Hg2Mg2S3Se [#160] | PET-OMAD-S (machine-learned potential) | enthalpy of formation -0.76 eV per atom
Cs2PdSe2 [Immm] | PET-OMAD-S (machine-learned potential) | enthalpy of formation -0.92 eV per atom
In4CoPd [#123] | HSE06 | enthalpy of formation -0.12 eV per atom
Mo2SSe3 [#6] | rev-vdW-DF2 | enthalpy of formation -0.65 eV per atom
InMg [#12] | PET-OMat-S (machine-learned potential) | enthalpy of formation -0.09 eV per atom
Ti4GeC2P [#187] | PBEsol | enthalpy of formation -1.01 eV per atom
Ti2Zr3Se10 [#12] | PET-OMat-S (machine-learned potential) (remark: doubtful: it includes the strain energy of another functional's geometry) | enthalpy of formation -1.24 eV per atom
Sn2Ge5Se3Te4 [#8] | SevenNet-l3i5 (machine-learned potential) | enthalpy of formation -0.19 eV per atom
Cu7W [#225] | rVV10 | enthalpy of formation 0.33 eV per atom
ZnCdMg2O4 [#6] | WC (remark: doubtful: it includes the strain energy of another functional's geometry) | enthalpy of formation -1.93 eV per atom
Al4CdSb4Te [#160] | PET-OMAD-S (machine-learned potential) | enthalpy of formation -0.16 eV per atom
Sn2CuNi4Sb [#139] | r2SCAN | enthalpy of formation 0.28 eV per atom